Computed values

[DFT-PBEsol] W3MoO12 (P4), H_i^{0} defect, 32-atom supercell: greatest distance moved by any host atom = 0.164 Å